1. 3C-SiC [F-43m], $\mathrm{P_{i}}$ defect, charge state +1: PBEsol (partly with r2SCAN force constants) + T-matrix (remark: not checked against measurements; the defect's scattering is probably a little low; a charged defect's resonance can depend on the cell's size; from a small supercell, whose images affect the defect strongly) minimum resonant phonon-scattering frequency, sharp or broad, from the phase shifts δ(ω) 5.1 THz
2. Ta substituting for Ir at the Σ3 (111)[1-10] symmetric tilt grain boundary in CsCl-type IrAl, most stable site, one solute atom per 0.62 nm²: DFT-r2SCAN shortest Ta–Ir interatomic distance involving the solute 2.65 Å, shortest Ta–Al interatomic distance involving the solute 2.68 Å, Q$_{Bader}$(Ta solute) 0.98 e, Hirshfeld magnetic moment of the tantalum solute 0.00 μ_B, Voronoi volume of the Ta solute 14.8 Å3